Calculated properties

Calculations on Al₅TaTi₆ (Cmmm, orthorhombic) with r²SCAN yield a heat of formation of -0.35 eV per atom.